Calculated properties

Hf_Ga with added H near the a-Al2O3/a-InGa3Zn2O8 interface, 2.2 angstroms inside the InGa3Zn2O8 (amorphous) from interface 1 | r2SCAN (remark: one site in one model; not checked against measurements) | energy to release H to an interstitial site 5.5 Å into amorphous InGa3Zn2O8, Fermi level at the VBM of amorphous InGa3Zn2O8: -0.12 eV | binding energy (positive if bound) relative to interstitial H 5.5 Å into the amorphous InGa3Zn2O8, Fermi level at mid-gap of amorphous InGa3Zn2O8: -0.12 eV | Eb (positive if bound) vs. interstitial H 5.5 Å into amorphous InGa3Zn2O8, EF at the conduction band minimum of amorphous InGa3Zn2O8: -0.12 eV